DFT results

compound & space group & case & functional & remark & result \\
\hline
a-SiO2 slab with 4.1 surface OH per nm² & - & MoCl5 adsorbed on a full inhibitor layer of pinacolborane (bound by HBpin + H* → BC6H12O2* + H2; 2.8 per nm²), less one molecule per cell,, 1.45 nm² supercell, gas pressure 10 Pa & transition-state theory on HSE06-D3(BJ)//r²SCAN+rVV10 & not checked against measurements; one patch of a glass that a learned potential made; the slab has a lower form; with estimated vibrations & log10 of the equilibrium site occupancy (fraction of sites) by the intact molecule at 400 °C, neglecting reactions -6.9 \\
amorphous InGaZnO4 of low density (5.24 g/cm³) & - & O atom (bonded to 2 In, 1 Ga and 1 Zn; 3.90 Å from the defect) at an O vacancy holding one H (charge -1; as H on metal; the missing O was bonded to 1 In, 1 Ga and 1 Zn; nearest metals Zn at 1.5 Å, Ga at 1.9 Å, In at 2.2 Å, Zn at 2.7 Å and In at 3.1 Å) & DFT (r2SCAN) & such values missed their lab check; a learned potential made the glass; metals trap two of the electrons, and in HSE06 such forms are almost never as stable as charge +1 & ¹⁷O quadrupole coupling constant (C_Q) 1.80 MHz; asymmetry parameter η of the electric field gradient tensor 0.86 \\
3C-SiC:Sn (F-43m, [Sn] = 3.0×10²¹ cm⁻³, 6.25% of Si sites) & - & periodic dopants in charge state q = 0, undoped lattice parameters from r2SCAN, w/o SOC & TASK on r²SCAN geometries & not checked against measurements & conduction band velocity normalized to the undoped band's at the level one electron per dopant would reach (corrected for the dopant array's band folding) 0.99; Bloch spectral weight of the unfolded CB where EF would lie if each dopant donated one electron 97 %; Sn contribution to the conduction band at the energy reached by filling it with one electron per dopant 7.8 %; replaced-atom character of the undoped conduction band at the energy corresponding to a filling of one electron per dopant 4.7 % \\
bare AlN(0001) with a (2×2) Al adatom reconstruction & - & reaction H2O(g) → OH* + H* (dissociative adsorption; OH goes to the Al rest atom and H to the Al adatom) at an adatom and the nearest rest atom (bare Al and bare Al), 1.00 nm² supercell & RPBE//r²SCAN+rVV10 & r2SCAN+rVV10 missed its lab check on barriers & E(TS) − E(adsorbed reactants) 0.33 eV; energy of the transition state with respect to the infinitely separated reactants -0.86 eV; energy barrier in the reverse direction 1.15 eV \\
Hf1 O2 & Pca21, orthorhombic & Cu_i & r²SCAN with HSE06 band edges & a lower state may be missing; the carriers may be the host's own; such peaks were too low in GaN & peak photon energy emitted if electron capture by the +2 charge state is radiative 2.93 eV \\
[PtCl4]2- (solvent: water) & - & square planar, spin multiplicity 1 & B3LYP-D4/C-PCM with no outer waters & - & Pt-Cl distance 2.361 angstrom \\
gas-phase reaction BiH2(NHMe) → BiH3 + HN=CH2 & - & - & PBE0-D3(BJ) & not checked against measurements & enthalpy of activation, ΔH‡, at T = 298 K for one step 277.5 kJ mol⁻¹; activation entropy ΔS‡ at T = 298 K and p = 1 bar for a single step -6 J/(mol K) \\
gaseous IrF(NH2)⁺ & - & triplet, cation of: amidofluoroiridium & ωB97M-V//ωB97X-D3(BJ) & the singlet is spin-contaminated, so the true gap is probably about twice this & ΔE_elec(singlet − triplet) 0.24 eV \\